Computed values

We ran HSE06 ΔSCF on r2SCAN+rVV10 geometries on a surface Si atom (bonded to 3 Si, and to C of the adsorbate; 0.4 Å below the adsorbate-free surface's top heavy atom) beside intact adsorbed Pt(MeCp)Me3 on clean Si(100)-p(2×2) surface with asymmetric dimers (areal coverage of 0.85 per square nanometer) (remark: its lab check passed, but had no case like this; partly dissociated, with a bond stretched by over 18%; at best metastable, as a reacted form is lower) and found that its Si 2p3/2 core-level binding energy (CLBE, from the surface's pre-adsorption vacuum level, aligned to one measured peak) is 104.38 eV and its ΔBE(Si 2p3/2) vs. the substrate peak is 0.09 eV.
We ran RPBE ΔSCF on r2SCAN+rVV10 geometries on a Si atom (bonded to N and 3 C) of gaseous trimethyl(pyrrolidino)silane (SiMe3(NC4H8)) (isolated gas-phase molecule) and found that its Si 2p3/2 binding energy (referenced to the vacuum level, calibrated to one measured line) is 105.63 eV and its Si 2p3/2 binding energy shift relative to Si bonded to 4 H in gas-phase SiH₄ is -1.47 eV.
We ran HSE06 ΔSCF on r2SCAN+rVV10 geometries on a surface Si atom (bonded to 3 O, and to Cl of the adsorbate; 1.2 Å below the adsorbate-free surface's top heavy atom) beside reacted AlCl3 (split into AlCl2 (on O) and Cl (on Si)) on dehydrated amorphous SiO₂ surface exposing strained silicon atoms and bearing 1.4 free OH groups per square nanometer (areal coverage of 0.69 per square nanometer) (remark: its lab check passed, but had no case like this; one small patch, and a learned potential made the glass; the surface is metastable, as it has a lower form; other products may be lower) and found that its Si 2p3/2 core-level binding energy (CLBE, from the surface's pre-adsorption vacuum level, aligned to one measured peak) is 109.13 eV and its ΔBE(Si 2p3/2) vs. the substrate peak is 0.28 eV.
We ran PBEsol ΔSCF on r2SCAN+rVV10 geometries on a surface Si atom (bonded to H, 3 Co and 3 Si, and to Si of the adsorbate; 0.1 Å below the adsorbate-free surface's top heavy atom) beside reacted SiH3Cl (split into SiH3 (on Co and Si) and Cl (on Co and Si)) on uncovered (111) face of CoSi₂ with a terminal silicon–cobalt–silicon trilayer (areal coverage of 0.91 per square nanometer) (remark: its lab check passed, but had no case like this; other products may be lower) and found that its binding energy Eb of the silicon 2p3/2 level with respect to the Fermi energy after calibration to one experimental line is 99.61 eV and its ΔBE(Si 2p3/2) vs. the substrate peak is 0.03 eV.
When a surface Si atom (bonded to 4 Ni and Si, and to Al of the adsorbate; 0.1 Å above the adsorbate-free surface's top heavy atom; one of 2 alike) beside reacted AlHMe2 (split into CH4Al (on Ni and Si) and CH3 (on Si)) on clean NiSi(010) (Pnma setting, b the shortest axis) (areal coverage of 0.89 per square nanometer) is calculated with r2SCAN ΔSCF on r2SCAN+rVV10 geometries (remark: its lab check passed, but had no case like this; the thin slab distorts; the surface is metastable, as it has a lower form; other products may be lower), the binding energy Eb of the silicon 2p3/2 level with respect to the Fermi energy after calibration to one experimental line is 98.73 eV, the ΔBE(Si 2p3/2) vs. the substrate peak is -0.84 eV, the Si 2p3/2 core-level shift excluding final-state screening, relative to the same line of the substrate is -0.67 eV and the Si 2p3/2 final-state shift vs. the substrate line is -0.17 eV.
When a Si atom (in C6H15O3Si; bonded to 3 O, and to W of the surface) of reacted Si(OEt)4 (split into C6H15O3Si (on W) and C2H5O (on W)) on uncovered (110) face of tungsten (areal coverage of 0.88 per square nanometer) is calculated with RPBE ΔSCF on r2SCAN+rVV10 geometries (remark: its lab check passed, but had no case like this; other products may be lower), the binding energy Eb of the silicon 2p3/2 level with respect to the Fermi energy after calibration to one experimental line is 101.06 eV.
When a Si atom (bonded to 2 N and 2 C) of intact adsorbed SiMe2(NMe2)2 on uncovered (111) face of iridium (areal coverage of 0.98 per square nanometer) is calculated with PBEsol ΔSCF on r2SCAN+rVV10 geometries (remark: its lab check passed, but had no case like this; the hole is probably overscreened in this small cell), the binding energy Eb of the silicon 2p3/2 level with respect to the Fermi energy after calibration to one experimental line is 101.67 eV.
When a Si atom (bonded to 3 H and N; one of 2 alike) of intact adsorbed trisilylamine on bare α-Al2O3(0001) (coverage 0.73 per nm²) is calculated with HSE06 ΔSCF on r2SCAN+rVV10 geometries (remark: its lab check passed, but had no case like this; at best metastable, as a reacted form is lower), the Si 2p3/2 core-level binding energy (CLBE, from the surface's pre-adsorption vacuum level, aligned to one measured peak) is 106.34 eV.
When a surface Si atom (bonded to 2 Si and Ge, and to N of the adsorbate; 0.6 Å below the adsorbate-free surface's top heavy atom) beside intact adsorbed pyridine on bare Si₀.₅Ge₀.₅(100) slab with surface dimers buckled in a p(2 × 2) pattern (areal coverage of 0.82 per square nanometer) is calculated with PBEsol ΔSCF on r2SCAN+rVV10 geometries (remark: one random arrangement of the alloy), the Si 2p3/2 core-level binding energy (CLBE, from the surface's pre-adsorption vacuum level, aligned to one measured peak) is 104.81 eV and the ΔBE(Si 2p3/2) vs. the substrate peak is 0.51 eV.
When a Si atom (in Cl2Si2; bonded to Cl and Si, and to 2 Si and 2 Ti of the surface; one of 2 alike) of reacted Si2Cl6 (split into Cl2Si2 (on Si and Ti), 3 × Cl (on Ti) and Cl (on Si and Ti)) on clean C54-TiSi₂(001) (areal coverage of 0.64 per square nanometer) is calculated with r2SCAN ΔSCF on r2SCAN+rVV10 geometries (remark: its lab check passed, but had no case like this; the thin slab distorts; the surface is metastable, as it has a lower form; other products may be lower), the binding energy Eb of the silicon 2p3/2 level with respect to the Fermi energy after calibration to one experimental line is 99.78 eV, the ΔBE(Si 2p3/2) vs. the substrate peak is 0.81 eV, the Si 2p3/2 core-level shift excluding final-state screening, relative to the same line of the substrate is 0.78 eV and the Si 2p3/2 final-state shift vs. the substrate line is 0.03 eV.
When a Si atom (bonded to 4 O) of intact adsorbed Si(OEt)4 on bare Ru(0001) (coverage 0.99 per nm²) is calculated with PBEsol ΔSCF on r2SCAN+rVV10 geometries (remark: its lab check passed, but had no case like this; the hole is probably overscreened in this small cell), the binding energy Eb of the silicon 2p3/2 level with respect to the Fermi energy after calibration to one experimental line is 103.19 eV.
We ran r2SCAN ΔSCF on r2SCAN+rVV10 geometries on a Si atom (in Cl5Si2; bonded to 3 Cl and Si) of reacted Si2Cl6 (split into Cl5Si2 (on O) and Cl (on Ga)) on amorphous InGaZnO₄ surface at a coverage of 6.9 OH per nm² (areal coverage of 0.86 per square nanometer) (remark: its lab check passed, but had no case like this; one small patch, and a learned potential made the glass; the surface is metastable, as it has a lower form; other products may be lower) and found that its Si 2p3/2 core-level binding energy (CLBE, from the surface's pre-adsorption vacuum level, aligned to one measured peak) is 107.83 eV.
We ran r2SCAN ΔSCF on r2SCAN+rVV10 geometries on a Si atom (bonded to 2 O and 2 C) of gaseous dimethoxydimethylsilane (SiMe2(OMe)2) (isolated gas-phase molecule) and found that its Si 2p3/2 binding energy (referenced to the vacuum level, calibrated to one measured line) is 106.82 eV, its Si 2p3/2 binding energy shift relative to Si bonded to 4 H in gas-phase SiH₄ is -0.28 eV, its Si 2p3/2 XPS shift due to initial-state effects, relative to Si with 4 bonded H neighbors in SiH₄ vapor is 0.03 eV and its final-state component ΔE_final of the Si 2p3/2 shift from Si bonded to 4 H in SiH₄ gas is -0.31 eV.
When a Si atom (bonded to 3 Cl and Si; one of 2 alike) of intact adsorbed Si2Cl6 on bare Rh(111) (coverage 1.01 per nm²) is calculated with r2SCAN ΔSCF on r2SCAN+rVV10 geometries (remark: its lab check passed, but had no case like this; at best metastable, as a reacted form is lower), the binding energy Eb of the silicon 2p3/2 level with respect to the Fermi energy after calibration to one experimental line is 102.41 eV.
We ran PBEsol ΔSCF on r2SCAN+rVV10 geometries on a Si atom (in Cl5Si2; bonded to 2 Cl and Si, and to O of the surface) of reacted Si2Cl6 (split into Cl5Si2 (on Hf and O) and Cl (on Hf)) on monoclinic HfO₂(-111) hydroxylated to 2.3 bridged and 2.3 terminal OH groups/nm² (areal coverage of 0.76 per square nanometer) (remark: its lab check passed, but had no case like this; other products may be lower) and found that its Si 2p3/2 core-level binding energy (CLBE, from the surface's pre-adsorption vacuum level, aligned to one measured peak) is 107.01 eV.
When a Si atom (bonded to 2 C and 2 N, and to O of the surface) of intact adsorbed SiMe2(NMe2)2 on Mo(110), with half a layer of O in threefold hollows (2×1) (coverage 0.89 per nm²) is calculated with RPBE ΔSCF on r2SCAN+rVV10 geometries (remark: its lab check passed, but had no case like this), the binding energy Eb of the silicon 2p3/2 level with respect to the Fermi energy after calibration to one experimental line is 101.29 eV.
When a surface Si atom (bonded to 3 N, and to O of the adsorbate; 1.4 Å below the adsorbate-free surface's top heavy atom) beside reacted HCHO (turned into CH4NO (with NH2 from the slab, on Si)) on NH₂/NH-terminated β-Si₃N₄(0001) with 6.0 NH₂ nm⁻² and 6.0 NH nm⁻² (areal coverage of 0.67 per square nanometer) is calculated with HSE06 ΔSCF on r2SCAN+rVV10 geometries (remark: its lab check passed, but had no case like this; other products may be lower), the Si 2p3/2 core-level binding energy (CLBE, from the surface's pre-adsorption vacuum level, aligned to one measured peak) is 105.03 eV and the ΔBE(Si 2p3/2) vs. the substrate peak is 0.35 eV.
We ran PBEsol ΔSCF on r2SCAN+rVV10 geometries on a Si atom (in H7NSi3; bonded to 2 H and N, and to Ni of the surface) of reacted trisilylamine (split into H7NSi3 (on Al and Ni) and 2 × H (on Ni)) on clean NiAl(110) (areal coverage of 1.08 per square nanometer) (remark: its lab check passed, but had no case like this; other products may be lower) and found that its binding energy Eb of the silicon 2p3/2 level with respect to the Fermi energy after calibration to one experimental line is 100.29 eV.
When a Si atom (in C3H7ClSi; bonded to C and Cl, and to 2 Co of the surface) of reacted Si(nPr)Cl3 (split into C3H7ClSi (on Co) and 2 × Cl (on Co)) on uncovered (0001) face of cobalt (areal coverage of 1.19 per square nanometer) is calculated with RPBE ΔSCF on r2SCAN+rVV10 geometries (remark: its lab check passed, but had no case like this; other products may be lower), the binding energy Eb of the silicon 2p3/2 level with respect to the Fermi energy after calibration to one experimental line is 99.86 eV.